{"compound": "IrNb", "space_group": "P4/mmm, tetragonal", "method": "optB88-vdW", "DOS near E_F (about ±0.4 eV) [states/eV per atom]": 0.858}
{"compound": "Ni₃Mn₂Si", "space_group": "P6₃/mmc, hexagonal", "system": "Sn_{Si}, 1 in 6", "method": "HSE03", "DOS near E_F (about ±0.4 eV) [states/eV per atom]": 0.352, "spin polarization near the Fermi level [%]": -0.69, "net spin magnetisation per cell [μ_B]": 56.66, "maximum local spin moment [μ_B]": 4.253}
{"compound": "Ba3ScRu2O9", "space_group": "P-3m1", "system": "La substituting for Ba (site 1 of 2), 1 in 6", "method": "GGA-PBEsol", "DOS near E_F (about ±0.4 eV) [states/eV per atom]": 0.539, "net spin magnetisation per cell [μ_B]": 0.001, "maximum local spin moment [μ_B]": 0.857}
{"compound": "Ba2Mg6In", "space_group": "C2/m", "system": "Sr substituting for Ba, 1 in 8", "method": "r²SCAN", "DOS near E_F (about ±0.4 eV) [states/eV per atom]": 0.561}
{"compound": "Al₄Pt₁₁Sn", "space_group": "Pm, monoclinic", "system": "far pair", "method": "optB88-vdW", "DOS near E_F (about ±0.4 eV) [states/eV per atom]": 0.247}
{"compound": "Nb₃TiC₃", "space_group": "R3m, rhombohedral", "system": "neutral V_{Ti}, 28-atom cell", "method": "HSE", "DOS near E_F (about ±0.4 eV) [states/eV per atom]": 0.379}
{"compound": "Ru₃Ca₂O₈", "space_group": "C2/m, monoclinic", "method": "GGA-PBEsol", "DOS near E_F (about ±0.4 eV) [states/eV per atom]": 0.624, "spin polarization near the Fermi level [%]": -13.60, "maximum local spin moment [μ_B]": 0.329}
{"compound": "Ag5BiTe6", "space_group": "C2/m", "system": "neutral Bi-on-Te antisite (site 2 of 2), 36-atom cell", "method": "LDA", "remark": "doubtful: the cells may differ in a second way, such as a distortion that only some of them made, so their differences needn't come from the stated change", "DOS near E_F (about ±0.4 eV) [states/eV per atom]": 0.474}